r2SCAN+rVV10 predicts that a surface N atom (bonded to 3 Ti, and to W of the adsorbate; 0.3 Å above the adsorbate-free surface's top heavy atom) beside the adsorbed product of the step N-H* + WF6 → N-WF5* + HF on fully NH-covered TiN(111), with NH on the N sites that continue the bulk lattice (adsorbed at an areal density of 1.08/nm²) (remark: an idealized termination; the product may have lower forms) has a bonded N–Ti distance of 2.20 angstrom and a length of the N-W bond to the adsorbed species of 1.87 angstrom.